Simulation summary

* rhombohedral LuCuZnSe3 (R3m): hybrid DFT (HSE06) computed least direct gap 2.27 eV
* trigonal Dy2O2(CN2) (P-3m1): hybrid DFT (HSE06) (remark: 4f levels left out) computed least direct gap 5.18 eV
* monoclinic BeTa2Sb2O9 (C2/c): DFT (r2SCAN) computed least direct gap 3.13 eV
* tetragonal SrMgCl4 (I41/a): hybrid DFT (HSE06) computed least direct gap 6.71 eV, computed band gap with spin-orbit coupling 6.69 eV
* Zn2Be2SeS3 (P21): hybrid DFT (HSE06) computed least direct gap 4.42 eV
* BaNd2PdO5 (P4/mbm): r2SCAN+rVV10 (remark: 4f levels left out) computed least direct gap 2.77 eV
* monoclinic zinc pyroarsenate (Zn2As2O7) (C2/c): hybrid DFT (HSE06) computed least direct gap 4.32 eV, computed band gap with spin-orbit coupling 4.20 eV
* hexagonal ordered Ba1.5Sr0.5GaSbO6 (P63mc): DFT (r2SCAN) computed least direct gap 2.16 eV